{"compound": "chalcopyrite-type LiPN₂", "system": "+2% axial strain along [100] at fixed cross-section", "method": "r2SCAN", "effective mass of electrons [m_0]": 0.45}
{"compound": "BiFeV", "space_group": "F4̄3m", "method": "LDA", "effective mass of electrons [m_0]": 0.53}